DFT (r2SCAN) gives Ba2Ir2Al7Ga (space group P2/m) a mean distance from the Ga site to its 2 nearest neighbours of 2.386 Å.